{"formula": "Ag1 O2 Tb1", "sg": "R-3m, rhombohedral", "xc": "DFT-HSE06", "remark": "4f levels left out", "theoretical minimum vertical gap between the valence and conduction bands [eV]": 4.31}
{"formula": "ordered Hf₀.₂₅Ti₀.₇₅C", "sg": "Cmmm, orthorhombic", "xc": "DFT-r2SCAN", "ρ [g/cm^3]": 7.14, "formation energy ΔE_cp relative to the most competing phases [meV/atom]": 42, "cohesion energy [eV atom⁻¹]": 7.32, "electronic density of states at the Fermi level N(E_F) [per eV per atom]": 0.13}
{"formula": "As1 Sr2", "sg": "R-3m, rhombohedral", "xc": "r²SCAN+rVV10", "mean atomic volume [Å³/atom]": 42.6}
{"formula": "(210)-oriented S1 Sb1 Sc2 surface", "sg": "Pnma, orthorhombic", "xc": "r²SCAN+rVV10", "surface energy γ [J m-2]": 1.15}
{"formula": "B1 Sb3 Zr5", "sg": "P6₃/mcm, hexagonal", "xc": "DFT-r2SCAN", "smallest unscreened plasma frequency for any polarisation direction [eV]": 2.25, "maximum plasma frequency over all directions [eV]": 2.75, "plasma frequency ω_p along a [eV]": 2.25, "ħω_p,b [eV]": 2.25, "ω_p (E ∥ c) [eV]": 2.75, "RMS Fermi velocity v_F,rms [10⁵ m/s]": 3.86}
{"formula": "(11-23)-oriented Hg1 Rh4 Y3 surface", "sg": "R-3m, rhombohedral", "xc": "DFT-PBEsol", "surface energy γ [J m-2]": 1.56}
{"formula": "Br2 La2 Te1", "sg": "R-3m, rhombohedral", "xc": "r²SCAN+rVV10", "ρ [g/cm^3]": 5.49, "formation energy ΔE_cp relative to the most competing phases [meV/atom]": 37, "cohesion energy [eV atom⁻¹]": 4.73, "electronic density of states at the Fermi level N(E_F) [per eV per atom]": 0.45}
{"formula": "VPtAl", "sg": "P63/mmc", "case": "(10-12) surface", "xc": "DFT-r2SCAN", "surface energy γ [J m-2]": 1.73}
{"formula": "Ca2 Hf7 O16", "sg": "R-3, rhombohedral", "xc": "Boltzmann equation in r²SCAN", "coherence fraction κ_C/(κ_P + κ_C) at 300 K from r2SCAN BTE calculations [%]": 13.30, "κ_L,max/κ_L,min at 300 K (r2SCAN, BTE)": 1.01, "lowest principal lattice thermal conductivity at 300 K from the phonon Boltzmann equation with r2SCAN force constants [W/(m·K)]": 4.74, "average relative linewidth ⟨Γ/ω⟩ at 300 K from the r2SCAN phonon Boltzmann equation [%]": 2.67, "orientationally averaged κ_lat at 300 K from r2SCAN [W/(m·K)]": 4.75}
{"formula": "O1 Zr3", "sg": "R-3c, rhombohedral", "xc": "r²SCAN, intrinsic part, bands filled at 300 K", "remark": "two meshes differ by 10", "r2SCAN spin Hall conductivity with spin polarization parallel to the spin current [ħ/e S/cm]": 6}
{"formula": "S6 Ti3 Tl1", "sg": "P-3m1, trigonal", "xc": "DFT-r2SCAN", "ρ [g/cm^3]": 4.37, "formation energy ΔE_cp relative to the most competing phases [meV/atom]": 39, "cohesion energy [eV atom⁻¹]": 4.76, "electronic density of states at the Fermi level N(E_F) [per eV per atom]": 0.34}
{"formula": "Ge2 Mg1 Ni2 Sc1", "sg": "P2₁/m, monoclinic", "case": "ISPIN = 1", "xc": "DFT-r2SCAN", "heat of formation [eV atom⁻¹]": -0.61}
{"formula": "Cu5Cr2O10", "sg": "P-1", "xc": "r²SCAN+U", "ρ [g/cm^3]": 4.80, "formation energy ΔE_cp relative to the most competing phases [meV/atom]": 71}
{"formula": "Zr3Ga2N", "sg": "P4132", "xc": "DFT-r2SCAN", "remark": "the magnetic order is undecided", "magnetic moment per atom [μ_B/atom]": 0.10}
{"formula": "Al2 Cu1 Li5", "sg": "Pbam, orthorhombic", "xc": "DFT-r2SCAN", "r2SCAN Fermi-surface spread of the superconducting gap Δ_k, including any spin-orbit correction [%]": 59, "defect-free London length λ_L calculated with r2SCAN, including the spin-orbit correction if any [nm]": 49, "clean-limit coherence length (r2SCAN, with any SOC correction) [nm]": 533, "λ⟨ω²⟩ (r2SCAN, with any SOC correction) [meV²]": 331, "logarithmic average phonon frequency ω_log in r2SCAN, including any spin-orbit correction [meV]": 19.0}
{"formula": "Ag2 Hg1 Sn1 Te4", "sg": "I-42m, tetragonal", "xc": "r²SCAN+rVV10", "heat of formation [eV atom⁻¹]": -0.14}